First-principles data

- BaCuCrAs₂ (barium copper chromium arsenide) in I-4m2, 120° spin spiral: r²SCAN magnetization M 0.00 Bohr magnetons per atom